r²SCAN+U gives Magnéli phase V5O9 a lightness in the CIE L*a*b* color space of 46, a redness (a*) of 10, a CIELAB b* of -2 and a chroma C* of 11.

r2SCAN predicts that KNa2InF6 (space group R3) has a me* in the ab plane of 0.65 m0 and a c-axis electron effective mass of 0.66 m0.

r2SCAN predicts that Pd2V2O7 (space group C2/c) has a 4d-projected electron count per Pd site in the occupied bands of 8.4, a band center ε_4d − E_VBM of occupied Pd states of -1.79 eV, a 3d-projected electron count per V site in the occupied bands of 3.0, a band center ε_3d − E_VBM of occupied V states of -4.22 eV, a 2p-projected electron count per O site in the occupied bands of 4.8 and a band center ε_2p − E_VBM of occupied O states of -3.80 eV.

r2SCAN predicts that Y5Sc5Si6 (space group Amm2) has an average Bader charge of Sc of 1.43 e and an average Bader charge of Si of -2.24 e.